Calculated properties

| Compound | Space group | Case | Functional | Remark | Result |
|---|---|---|---|---|---|
| delta-GaSe | - | ε_[11-20] = +2%, uniaxial | r²SCAN+D3(BJ) | - | lowest optical phonon frequency at Γ (imaginary shown as negative) 12.01 cm⁻¹ |
| In2PSb | Cm | - | BLYP | doubtful: it includes the strain energy of another functional's geometry | ΔEf -0.2 eV/atom |